formula  symmetry  system  method  remark  result
monoclinic LaTaO4  P21/c  Sn substituting for Ta, 12.5% Sn  DFT (PBEsol)  doubtful: the moment doesn't fit the electron count, so bands are partly filled on this k-mesh  net spin magnetic moment per cell 0.841 Bohr magnetons; maximum local spin moment 0.089 Bohr magnetons
Ca2Zn3Ga4Si  C222  Hg substituting for Ga (site 2 of 3), 1 in 12  DFT (LDA)  doubtful: it includes the strain energy of another functional's geometry  substitution energy E<sub>sub</sub> -0.1 eV
SrMgAu<sub>2</sub>Ga<sub>2</sub>  P-3m1, No. 164  -  PET-OMat-S (machine-learned potential)  -  elastic constant C<sub>44</sub> 21.84 GPa; ν (Hill average) 0.300; longitudinal wave velocity of the polycrystalline aggregate 3.342 km s⁻¹; polycrystalline transverse sound velocity 1.786 km s⁻¹; Debye temperature Θ<sub>D</sub> from the average sound velocity 212.3 K
Ag<sub>3</sub>Cu<sub>4</sub> (100) surface  I4/mmm, No. 139  slab thickness = 4.2 Å  DFT (r2SCAN)  -  density of states N(E) averaged over approximately E<sub>F</sub> ± 0.2 eV 0.261 states/eV per atom